Calculated properties

- melt-quenched amorphous Al$_{0.88}$Ti$_{0.12}$O$_{1.56}$: r²SCAN+rVV10 (remark: a learned potential made the glass; this method failed its lab check; its conductivities tend to be low) Allen–Feldman thermal conductivity κ$_{AF}$ at T = 600 K 1.89 W/m·K
- melt-quenched amorphous Ta$_{0.54}$Si$_{0.1}$Te$_{0.36}$O$_{2.27}$: r²SCAN+rVV10 (remark: a learned potential made the glass; this method failed its lab check; its conductivities tend to be low) Allen–Feldman thermal conductivity κ$_{AF}$ at T = 600 K 0.683 W/m·K
- amorphous Al61Mg23Sr16 oxynitride with 47% N: r²SCAN+rVV10 (remark: a learned potential made the glass; this method failed its lab check; its conductivities tend to be low) Allen–Feldman thermal conductivity κ$_{AF}$ at T = 600 K 1.30 W/m·K
- melt-quenched amorphous Sn$_{0.78}$Ga$_{0.13}$Zn$_{0.09}$O$_{1.85}$: r²SCAN+rVV10 (remark: a learned potential made the glass; this method failed its lab check; its conductivities tend to be low) Allen–Feldman thermal conductivity κ$_{AF}$ at T = 600 K 0.945 W/m·K